Calculated properties

monoclinic Cu<sub>4</sub>Al<sub>7</sub>GeO<sub>16</sub> in P2/m, No. 10 was studied in r2SCAN+U, where its crystallographic density D<sub>x</sub> equals 4.81 g/cm^3, its energy relative to the most stable decomposition products equals 58 meV atom⁻¹ and its total density of states (TDOS) at E<sub>F</sub> equals 0.33 per eV per atom.

Within r2SCAN+rVV10, rhombohedral Cu<sub>27</sub>Se<sub>20</sub> in R3m, No. 160 is found to have a crystallographic density D<sub>x</sub> of 6.41 g/cm^3, an energy relative to the most stable decomposition products of 54 meV atom⁻¹, a cohesive energy of 3.65 eV per atom and a total density of states (TDOS) at E<sub>F</sub> of 0.58 per eV per atom.